First-principles data

When the (101) surface of MgZr4Cu in P4/mmm (12.1 Å film) is calculated with r2SCAN+D3(BJ)+SOC, the calculated band-gap energy is 0.00 eV.

We ran GW (G0W0 from r2SCAN) on wurtzite aluminium nitride in P63mc, no. 186 and found that its calculated largest energy gap near the Fermi level is 6.090 eV and its calculated E_LUMO − E_HOMO is 6.090 eV. Measurements on AlN (P63mc) find a band gap of 6.2 eV (wurtzite, 300 K, direct).

When a neutral Al_Sb center (site 5 of 7) in orthorhombic In2Ga3Al2Sb7 in Imm2, no. 44 (pure-element reservoirs, 28-atom supercell) is calculated with rev-vdW-DF2 (remark: doubtful: it includes the strain energy of another functional's geometry), the ΔEf is 1.23 eV.

We ran optB88-vdW on CrCo4Ga3 in P4/mmm and found that its density of states within about 0.4 eV of the Fermi energy is 0.721 states/eV per atom and its maximum spin magnetic moment on a single atom is 1.555 Bohr magnetons.

When a (0001) slab of metallic rhodium (Rh) (~13 Å thick, outermost Rh replaced by Pd) is calculated with EV93, the density of states within about 0.2 eV of the Fermi energy is 1.772 states/eV per atom.

When a neutral V_Hf center in a sheet of ordered Hf0.5Zr0.5S2 (pure-element reservoirs, 24-atom supercell) is calculated with DFT-PBEsol, the ΔEf is 7.36 eV.

When RuAl12 in Im-3 is calculated with PET-OMat-S (machine-learned potential), the lowest q = 0 optical phonon frequency ν_opt (minus sign if imaginary) is 145.2 cm^-1.

We ran DFT-PBEsol on the (100) surface of SrRuIrGa2 in I-4m2 (12.7 Å film) and found that its calculated band-gap energy is 0.00 eV.